Crystal	System	Functional	Remark	Result
the gas-phase protolysis Ir(acac)(CO)2 + HCOOH → Ir(HCOO)(CO)2 + Hacac	Hacac: acetylacetone (enol), acac: acetylacetonate	transition-state theory with Eckart tunneling on ωB97M-V//ωB97X-D3(BJ)	this method missed its lab check on rates; a lower saddle may exist	decadic logarithm of the reaction rate constant in cm³ per molecule per second at 100 °C in the high-pressure limit -18.9; decadic logarithm of the reaction rate constant in cm³ per molecule per second at 200 °C in the high-pressure limit -18.0; decadic logarithm of the reaction rate constant in cm³ per molecule per second at 300 °C in the high-pressure limit -17.3; decadic logarithm of the reaction rate constant in cm³ per molecule per second at 400 °C in the high-pressure limit -16.9
gas-phase silylation reaction Pt(CH3)2(CO)2 + SiH4 → Pt(SiH3)(CH3)(CO)2 + CH4	-	transition-state theory with Eckart tunneling on r2SCAN-D4//ωB97X-D3(BJ)	not checked against measurements	decadic logarithm of the reaction rate constant in cm³ per molecule per second at 100 °C in the high-pressure limit -25.6; decadic logarithm of the reaction rate constant in cm³ per molecule per second at 200 °C in the high-pressure limit -23.1; decadic logarithm of the reaction rate constant in cm³ per molecule per second at 300 °C in the high-pressure limit -21.4; decadic logarithm of the reaction rate constant in cm³ per molecule per second at 400 °C in the high-pressure limit -20.2
gas-phase ligand exchange RuCp2 + AlH3 → RuHCp + AlH2Cp	-	transition-state theory with Eckart tunneling on r2SCAN-D4//ωB97X-D3(BJ)	not checked against measurements; in ωB97M-V at 300 °C it's limited by the products' separation, so only an upper bound; one step's saddle wasn't found in DFT	decadic logarithm of the reaction rate constant in cm³ per molecule per second at 100 °C in the high-pressure limit -43.5; decadic logarithm of the reaction rate constant in cm³ per molecule per second at 200 °C in the high-pressure limit -35.5; decadic logarithm of the reaction rate constant in cm³ per molecule per second at 300 °C in the high-pressure limit -30.2; decadic logarithm of the reaction rate constant in cm³ per molecule per second at 400 °C in the high-pressure limit -26.5
the gas-phase oxidative addition Ir(Me-amd)(CO)2 + SiH4 → IrH(Me-amd)(SiH3)(CO)2	Me-amd: N,N'-dimethylacetamidinate	transition-state theory with Eckart tunneling on r2SCAN-D4//ωB97X-D3(BJ)	the same calculation in ωB97M-V missed its lab check on rates; may be far slower at low pressure	decadic logarithm of the reaction rate constant in cm³ per molecule per second at 100 °C in the high-pressure limit -20.2; decadic logarithm of the reaction rate constant in cm³ per molecule per second at 200 °C in the high-pressure limit -18.9; decadic logarithm of the reaction rate constant in cm³ per molecule per second at 300 °C in the high-pressure limit -18.0; decadic logarithm of the reaction rate constant in cm³ per molecule per second at 400 °C in the high-pressure limit -17.3
the gas-phase addition MoOCl4 + NH3 → Mo(NH2)(OH)Cl4	-	transition-state theory with Eckart tunneling on PW6B95-D3(BJ)//ωB97X-D3(BJ)	not checked against measurements; may be far slower at low pressure	decadic logarithm of the reaction rate constant in cm³ per molecule per second at 100 °C in the high-pressure limit -34.1; decadic logarithm of the reaction rate constant in cm³ per molecule per second at 200 °C in the high-pressure limit -29.8; decadic logarithm of the reaction rate constant in cm³ per molecule per second at 300 °C in the high-pressure limit -26.9; decadic logarithm of the reaction rate constant in cm³ per molecule per second at 400 °C in the high-pressure limit -24.8
gas-phase silylation SiHCl3 + SiHCl3 → Si2Cl6 + H2	-	transition-state theory with Eckart tunneling on CCSD(T)//ωB97X-D3(BJ)	not checked against measurements	decadic logarithm of the reaction rate constant in cm³ per molecule per second at 100 °C in the high-pressure limit -57.4; decadic logarithm of the reaction rate constant in cm³ per molecule per second at 200 °C in the high-pressure limit -48.6; decadic logarithm of the reaction rate constant in cm³ per molecule per second at 300 °C in the high-pressure limit -42.7; decadic logarithm of the reaction rate constant in cm³ per molecule per second at 400 °C in the high-pressure limit -38.5
gas-phase ligand exchange between Pt(CH3)2(CO)2 and AlCl3 to form Pt(CH3)Cl(CO)2 and Al(CH3)Cl2	-	transition-state theory with Eckart tunneling on PBE0-D3(BJ)//ωB97X-D3(BJ)	not checked against measurements; overstated, as the saddle lies below the reactants	decadic logarithm of the reaction rate constant in cm³ per molecule per second at 100 °C in the high-pressure limit -16.5; decadic logarithm of the reaction rate constant in cm³ per molecule per second at 200 °C in the high-pressure limit -16.3; decadic logarithm of the reaction rate constant in cm³ per molecule per second at 300 °C in the high-pressure limit -16.1; decadic logarithm of the reaction rate constant in cm³ per molecule per second at 400 °C in the high-pressure limit -16.0
gas-phase proton-transfer reaction Zn(C2H5)2 + CH3OH → Zn(C2H5)(CH3O) + C2H6	-	transition-state theory with Eckart tunneling on ωB97M-V//ωB97X-D3(BJ)	this method missed its lab check on rates	decadic logarithm of the reaction rate constant in cm³ per molecule per second at 100 °C in the high-pressure limit -22.5; decadic logarithm of the reaction rate constant in cm³ per molecule per second at 200 °C in the high-pressure limit -20.8; decadic logarithm of the reaction rate constant in cm³ per molecule per second at 300 °C in the high-pressure limit -19.7; decadic logarithm of the reaction rate constant in cm³ per molecule per second at 400 °C in the high-pressure limit -18.8
gas-phase reaction Hf(CH3O)(MeCp)2(CH3) + Si(NH2)4 → Hf(MeCp)2(CH3)(NH2) + Si(NH2)3(OCH3)	second reactant: a molecular model of an amino group; surface modeled: silicon nitride	transition-state theory with Eckart tunneling on ωB97M-V//ωB97X-D3(BJ)	not checked against measurements	decadic logarithm of the reaction rate constant in cm³ per molecule per second at 100 °C in the high-pressure limit -21.9; decadic logarithm of the reaction rate constant in cm³ per molecule per second at 200 °C in the high-pressure limit -20.8; decadic logarithm of the reaction rate constant in cm³ per molecule per second at 300 °C in the high-pressure limit -20.0; decadic logarithm of the reaction rate constant in cm³ per molecule per second at 400 °C in the high-pressure limit -19.5
gas-phase ligand exchange MoCp2Cl2 + AlH3 → MoHCp2Cl + AlH2Cl	-	transition-state theory with Eckart tunneling on ωB97M-V//ωB97X-D3(BJ)	not checked against measurements; overstated, as the saddle lies below the reactants	decadic logarithm of the reaction rate constant in cm³ per molecule per second at 100 °C in the high-pressure limit -15.2; decadic logarithm of the reaction rate constant in cm³ per molecule per second at 200 °C in the high-pressure limit -15.0; decadic logarithm of the reaction rate constant in cm³ per molecule per second at 300 °C in the high-pressure limit -14.9; decadic logarithm of the reaction rate constant in cm³ per molecule per second at 400 °C in the high-pressure limit -14.8
the gas-phase ligand exchange WO2Cl2 + Si2H6 → WH(O)2Cl + SiH3SiH2Cl	-	transition-state theory with Eckart tunneling on ωB97M-V//ωB97X-D3(BJ)	not checked against measurements	decadic logarithm of the reaction rate constant in cm³ per molecule per second at 100 °C in the high-pressure limit -29.0; decadic logarithm of the reaction rate constant in cm³ per molecule per second at 200 °C in the high-pressure limit -25.9; decadic logarithm of the reaction rate constant in cm³ per molecule per second at 300 °C in the high-pressure limit -23.9; decadic logarithm of the reaction rate constant in cm³ per molecule per second at 400 °C in the high-pressure limit -22.5
the gas-phase ligand exchange MoF6 + AlI3 → MoF5I + AlFI2	-	transition-state theory with Eckart tunneling on PW6B95-D3(BJ)//ωB97X-D3(BJ) (ωB97X-V for some structures)	not checked against measurements; overstated, as the saddle lies below the reactants	decadic logarithm of the reaction rate constant in cm³ per molecule per second at 100 °C in the high-pressure limit -12.7; decadic logarithm of the reaction rate constant in cm³ per molecule per second at 200 °C in the high-pressure limit -13.1; decadic logarithm of the reaction rate constant in cm³ per molecule per second at 300 °C in the high-pressure limit -13.4; decadic logarithm of the reaction rate constant in cm³ per molecule per second at 400 °C in the high-pressure limit -13.6
gas-phase abstraction Ir(EtCp)(cod) + OH → Ir(cyclo[C(CH2CH2)CHCHCHCH])(cod) + H2O	cod: 1,5-cyclooctadiene	transition-state theory with Eckart tunneling on PW6B95-D3(BJ)//ωB97X-D3(BJ)	not checked against measurements; overstated, as the saddle lies below the reactants	decadic logarithm of the reaction rate constant in cm³ per molecule per second at 100 °C in the high-pressure limit -10.9; decadic logarithm of the reaction rate constant in cm³ per molecule per second at 200 °C in the high-pressure limit -11.4; decadic logarithm of the reaction rate constant in cm³ per molecule per second at 300 °C in the high-pressure limit -11.8; decadic logarithm of the reaction rate constant in cm³ per molecule per second at 400 °C in the high-pressure limit -12.0
the gas-phase protolysis Pt(CH3)2(cod) + HCOOH → Pt(HCOO)(CH3)(cod) + CH4	cod: 1,5-cyclooctadiene	transition-state theory with Eckart tunneling on r2SCAN-D4//ωB97X-D3(BJ)	the same calculation in ωB97M-V missed its lab check on rates	decadic logarithm of the reaction rate constant in cm³ per molecule per second at 100 °C in the high-pressure limit -23.1; decadic logarithm of the reaction rate constant in cm³ per molecule per second at 200 °C in the high-pressure limit -21.4; decadic logarithm of the reaction rate constant in cm³ per molecule per second at 300 °C in the high-pressure limit -20.2; decadic logarithm of the reaction rate constant in cm³ per molecule per second at 400 °C in the high-pressure limit -19.4
gas-phase reaction between OsO4 and SiH4 yielding the addition product OsO2(SiH3O)(OH)	-	transition-state theory with Eckart tunneling on ωB97M-V//ωB97X-D3(BJ)	not checked against measurements; may be far slower at low pressure	decadic logarithm of the reaction rate constant in cm³ per molecule per second at 100 °C in the high-pressure limit -22.9; decadic logarithm of the reaction rate constant in cm³ per molecule per second at 200 °C in the high-pressure limit -20.7; decadic logarithm of the reaction rate constant in cm³ per molecule per second at 300 °C in the high-pressure limit -19.2; decadic logarithm of the reaction rate constant in cm³ per molecule per second at 400 °C in the high-pressure limit -18.1
oxidative addition Mo(CO)5(g) + HI(g) → MoHI(CO)5(g)	-	transition-state theory with Eckart tunneling on CCSD(T)//ωB97X-D3(BJ)	the same calculation in ωB97M-V missed its lab check on rates; in ωB97M-V at 300 °C it's limited by collisions, so only an upper bound; part of the path wasn't followed, so the barrier may be higher; one step's saddle wasn't found in DFT; overstated, as the saddle lies below the reactants; may be far slower at low pressure; its basis overbinds saddles with such heavy atoms, so the barrier is probably too low	decadic logarithm of the reaction rate constant in cm³ per molecule per second at 100 °C in the high-pressure limit -9.6; decadic logarithm of the reaction rate constant in cm³ per molecule per second at 200 °C in the high-pressure limit -9.6; decadic logarithm of the reaction rate constant in cm³ per molecule per second at 300 °C in the high-pressure limit -9.5; decadic logarithm of the reaction rate constant in cm³ per molecule per second at 400 °C in the high-pressure limit -9.5
gas-phase protolysis MoO2Br2 + HN(CH3)2 → MoO2(N(CH3)2)Br + HBr	-	transition-state theory with Eckart tunneling on PBE0-D3(BJ)//ωB97X-D3(BJ)	the same calculation in ωB97M-V missed its lab check on rates	decadic logarithm of the reaction rate constant in cm³ per molecule per second at 100 °C in the high-pressure limit -18.4; decadic logarithm of the reaction rate constant in cm³ per molecule per second at 200 °C in the high-pressure limit -17.6; decadic logarithm of the reaction rate constant in cm³ per molecule per second at 300 °C in the high-pressure limit -17.0; decadic logarithm of the reaction rate constant in cm³ per molecule per second at 400 °C in the high-pressure limit -16.6
the gas-phase silylation SiCl4 + SiHCl3 → Si2Cl6 + HCl	-	transition-state theory with Eckart tunneling on ωB97M-V//ωB97X-D3(BJ)	not checked against measurements	decadic logarithm of the reaction rate constant in cm³ per molecule per second at 100 °C in the high-pressure limit -56.2; decadic logarithm of the reaction rate constant in cm³ per molecule per second at 200 °C in the high-pressure limit -47.4; decadic logarithm of the reaction rate constant in cm³ per molecule per second at 300 °C in the high-pressure limit -41.6; decadic logarithm of the reaction rate constant in cm³ per molecule per second at 400 °C in the high-pressure limit -37.5
the gas-phase silylation SiH2I2 + Si2H6 → SiH3SiHI2 + SiH4	-	transition-state theory with Eckart tunneling on PBE0-D3(BJ)//ωB97X-D3(BJ)	not checked against measurements	decadic logarithm of the reaction rate constant in cm³ per molecule per second at 100 °C in the high-pressure limit -45.3; decadic logarithm of the reaction rate constant in cm³ per molecule per second at 200 °C in the high-pressure limit -38.9; decadic logarithm of the reaction rate constant in cm³ per molecule per second at 300 °C in the high-pressure limit -34.6; decadic logarithm of the reaction rate constant in cm³ per molecule per second at 400 °C in the high-pressure limit -31.6
gas-phase reaction TiCl4 + cyclo[CH2SiH2CH2SiH2] → Ti(CH2SiH2CH2SiH2Cl)Cl3	second reactant: a molecular model of a carbosilane ring of two Si; surface modeled: a low-k organosilicate	transition-state theory with Eckart tunneling on CCSD(T)//ωB97X-D3(BJ)	not checked against measurements; another of the model's groups binds in the highest saddle, which may lie too low; its basis overbinds saddles with such heavy atoms, so the barrier is probably too low	decadic logarithm of the reaction rate constant in cm³ per molecule per second at 100 °C in the high-pressure limit -33.0; decadic logarithm of the reaction rate constant in cm³ per molecule per second at 200 °C in the high-pressure limit -29.1; decadic logarithm of the reaction rate constant in cm³ per molecule per second at 300 °C in the high-pressure limit -26.6; decadic logarithm of the reaction rate constant in cm³ per molecule per second at 400 °C in the high-pressure limit -24.8
gas-phase reaction Hf(CH3)2Cp2 + cyclo[NHSiH2NHSiH2] → Hf(cyclo[NSiH2NHSiH2])(CH3)2Cp + CpH	second reactant: a molecular model of a silazane ring of two Si; surface modeled: silicon nitride	transition-state theory with Eckart tunneling on PBE0-D3(BJ)//ωB97X-D3(BJ)	not checked against measurements; a structure keeps a stray imaginary mode	decadic logarithm of the reaction rate constant in cm³ per molecule per second at 100 °C in the high-pressure limit -30.7; decadic logarithm of the reaction rate constant in cm³ per molecule per second at 200 °C in the high-pressure limit -27.6; decadic logarithm of the reaction rate constant in cm³ per molecule per second at 300 °C in the high-pressure limit -25.5; decadic logarithm of the reaction rate constant in cm³ per molecule per second at 400 °C in the high-pressure limit -23.9
bimolecular gas-phase abstraction step H + SiCl(CH3)3 → SiCl(CH2)(CH3)2 + H2	-	transition-state theory with Eckart tunneling on CCSD(T)//ωB97X-D3(BJ)	this method's rates of abstraction were about tenfold off measurements	decadic logarithm of the reaction rate constant in cm³ per molecule per second at 100 °C in the high-pressure limit -15.8; decadic logarithm of the reaction rate constant in cm³ per molecule per second at 200 °C in the high-pressure limit -14.7; decadic logarithm of the reaction rate constant in cm³ per molecule per second at 300 °C in the high-pressure limit -14.0; decadic logarithm of the reaction rate constant in cm³ per molecule per second at 400 °C in the high-pressure limit -13.4
gas-phase ligand exchange between MoOF4 and Si2H6 to form MoH(O)F3 and SiH3SiH2F	-	transition-state theory with Eckart tunneling on ωB97M-V//ωB97X-D3(BJ) (ωB97X-V for some structures)	not checked against measurements	decadic logarithm of the reaction rate constant in cm³ per molecule per second at 100 °C in the high-pressure limit -25.2; decadic logarithm of the reaction rate constant in cm³ per molecule per second at 200 °C in the high-pressure limit -22.8; decadic logarithm of the reaction rate constant in cm³ per molecule per second at 300 °C in the high-pressure limit -21.2; decadic logarithm of the reaction rate constant in cm³ per molecule per second at 400 °C in the high-pressure limit -20.1
gas-phase proton-transfer reaction Ir(CH2CHCH2)(CO)3 + N2H4 → Ir(NH2NH)(CO)3 + CH3CHCH2	-	transition-state theory with Eckart tunneling on ωB97M-V//ωB97X-D3(BJ)	this method missed its lab check on rates	decadic logarithm of the reaction rate constant in cm³ per molecule per second at 100 °C in the high-pressure limit -24.8; decadic logarithm of the reaction rate constant in cm³ per molecule per second at 200 °C in the high-pressure limit -22.8; decadic logarithm of the reaction rate constant in cm³ per molecule per second at 300 °C in the high-pressure limit -21.3; decadic logarithm of the reaction rate constant in cm³ per molecule per second at 400 °C in the high-pressure limit -20.3
protonolysis channel of the gas-phase TiI4 + HN(CH3)2 reaction leading to Ti(N(CH3)2)I3 + HI	-	transition-state theory with Eckart tunneling on PBE0-D3(BJ)//ωB97X-D3(BJ)	the same calculation in ωB97M-V missed its lab check on rates	decadic logarithm of the reaction rate constant in cm³ per molecule per second at 100 °C in the high-pressure limit -16.2; decadic logarithm of the reaction rate constant in cm³ per molecule per second at 200 °C in the high-pressure limit -15.6; decadic logarithm of the reaction rate constant in cm³ per molecule per second at 300 °C in the high-pressure limit -15.2; decadic logarithm of the reaction rate constant in cm³ per molecule per second at 400 °C in the high-pressure limit -14.9
gas-phase proton-transfer reaction ScCl3 + N2H4 → Sc(NH2NH)Cl2 + HCl	-	transition-state theory with Eckart tunneling on CCSD(T)//ωB97X-D3(BJ)	the same calculation in ωB97M-V missed its lab check on rates; overstated, as the saddle lies below the reactants; the pair may be trapped as a complex; its basis overbinds saddles with such heavy atoms, so the barrier is probably too low	decadic logarithm of the reaction rate constant in cm³ per molecule per second at 100 °C in the high-pressure limit -12.0; decadic logarithm of the reaction rate constant in cm³ per molecule per second at 200 °C in the high-pressure limit -11.7; decadic logarithm of the reaction rate constant in cm³ per molecule per second at 300 °C in the high-pressure limit -11.8; decadic logarithm of the reaction rate constant in cm³ per molecule per second at 400 °C in the high-pressure limit -11.9
protonolysis channel of the gas-phase IrF6 + (CH3)3CNH2 reaction leading to Ir((CH3)3CNH)F5 + HF	-	transition-state theory with Eckart tunneling on ωB97M-V//ωB97X-D3(BJ)	this method missed its lab check on rates; needs a change of spin, so may be far slower; strong spin-orbit coupling is left out	base-10 logarithm of the bimolecular rate constant in cm³/(molecule·s) at 100 °C for the quartet pathway in the high-pressure limit -17.7; base-10 logarithm of the bimolecular rate constant in cm³/(molecule·s) at 200 °C for the quartet pathway in the high-pressure limit -16.7; base-10 logarithm of the bimolecular rate constant in cm³/(molecule·s) at 300 °C for the quartet pathway in the high-pressure limit -16.1; base-10 logarithm of the bimolecular rate constant in cm³/(molecule·s) at 400 °C for the quartet pathway in the high-pressure limit -15.6
the gas-phase ligand exchange TaBr5 + SiH2Cl2 → TaHBr4 + SiHBrCl2	-	transition-state theory with Eckart tunneling on PW6B95-D3(BJ)//ωB97X-D3(BJ)	not checked against measurements	decadic logarithm of the reaction rate constant in cm³ per molecule per second at 100 °C in the high-pressure limit -23.3; decadic logarithm of the reaction rate constant in cm³ per molecule per second at 200 °C in the high-pressure limit -21.6; decadic logarithm of the reaction rate constant in cm³ per molecule per second at 300 °C in the high-pressure limit -20.5; decadic logarithm of the reaction rate constant in cm³ per molecule per second at 400 °C in the high-pressure limit -19.7
gas-phase ligand exchange between NbCl5 and AlH(CH3)2 to form NbHCl4 and Al(CH3)2Cl	-	transition-state theory with Eckart tunneling on ωB97M-V//ωB97X-D3(BJ)	not checked against measurements; in ωB97M-V at 300 °C it's limited by collisions, so only an upper bound; overstated, as the saddle lies below the reactants	decadic logarithm of the reaction rate constant in cm³ per molecule per second at 100 °C in the high-pressure limit -9.5; decadic logarithm of the reaction rate constant in cm³ per molecule per second at 200 °C in the high-pressure limit -9.4; decadic logarithm of the reaction rate constant in cm³ per molecule per second at 300 °C in the high-pressure limit -9.4; decadic logarithm of the reaction rate constant in cm³ per molecule per second at 400 °C in the high-pressure limit -9.4
gas-phase proton-transfer reaction HfCl4 + CH3OH → Hf(CH3O)Cl3 + HCl	-	transition-state theory with Eckart tunneling on PW6B95-D3(BJ)//ωB97X-D3(BJ)	the same calculation in ωB97M-V missed its lab check on rates	decadic logarithm of the reaction rate constant in cm³ per molecule per second at 100 °C in the high-pressure limit -14.4; decadic logarithm of the reaction rate constant in cm³ per molecule per second at 200 °C in the high-pressure limit -14.3; decadic logarithm of the reaction rate constant in cm³ per molecule per second at 300 °C in the high-pressure limit -14.1; decadic logarithm of the reaction rate constant in cm³ per molecule per second at 400 °C in the high-pressure limit -14.0
oxidative addition IrCl(CO)2(g) + NH3(g) → IrH(NH2)Cl(CO)2(g)	-	transition-state theory with Eckart tunneling on PW6B95-D3(BJ)//ωB97X-D3(BJ)	the same calculation in ωB97M-V missed its lab check on rates; may be far slower at low pressure; the pair may be trapped as a complex	decadic logarithm of the reaction rate constant in cm³ per molecule per second at 100 °C in the high-pressure limit -17.0; decadic logarithm of the reaction rate constant in cm³ per molecule per second at 200 °C in the high-pressure limit -16.3; decadic logarithm of the reaction rate constant in cm³ per molecule per second at 300 °C in the high-pressure limit -15.8; decadic logarithm of the reaction rate constant in cm³ per molecule per second at 400 °C in the high-pressure limit -15.5
gas-phase silylation reaction AlH(CH3)2 + Si2H6 → Al(SiH3)(CH3)2 + SiH4	-	transition-state theory with Eckart tunneling on PBE0-D3(BJ)//ωB97X-D3(BJ)	not checked against measurements	decadic logarithm of the reaction rate constant in cm³ per molecule per second at 100 °C in the high-pressure limit -21.4; decadic logarithm of the reaction rate constant in cm³ per molecule per second at 200 °C in the high-pressure limit -19.9; decadic logarithm of the reaction rate constant in cm³ per molecule per second at 300 °C in the high-pressure limit -18.9; decadic logarithm of the reaction rate constant in cm³ per molecule per second at 400 °C in the high-pressure limit -18.2